First-principles data

Within DFT (r2SCAN), an O atom (bonded to 3 Ga; 2.37 Å from the defect) at an O vacancy holding one H (charge +1; as H on metal; the missing O was bonded to 3 Ga; nearest metals Ga at 1.9 Å, Ga at 2.3 Å, Ga at 2.7 Å, Ga at 2.9 Å and Ga at 2.9 Å) in amorphous ternary oxide containing indium and gallium in a mole ratio of 1 to 2 (remark: not checked against measurements; a learned potential made the glass; without the cell's charged background, about 0.2 eV higher per unit of positive charge; with the core hole its sign may differ) is found to have a ΔE_B(O 1s, initial state) with respect to the pristine-film O average of 0.62 eV and an initial-state O 1s core-level binding energy shift relative to the same atom in the defect-free structure of 0.38 eV.